When Ra3Ga2N4 (Pnna) is calculated with HSE06, the calculated band-gap energy is 1.9 eV.